Calculated properties

When an O atom (bonded to 1 In and 2 Ga at 1.85 to 2.19 Å) (the lower in coupling of 2 such) in a-InGaZnO4 (cooling rate 3 K/ps) (pristine, quenched model 5) is calculated with LAK on r2SCAN geometries (remark: such values missed their lab check; a learned potential made the glass), the nuclear quadrupole coupling constant C_Q of ¹⁷O is 5.13 MHz.